Computed values

When substitutional S (S_Ge) in diamond-cubic germanium [#227] (charge state q = 0) is calculated with PBEsol (remark: rough, as its electronic state depends on the k-points; the host's gap nearly or wholly closes in this functional; the force constants are rough), the radial force constant k_r between S and each of its 4 nearest Ge neighbours is 1.8 eV/Å².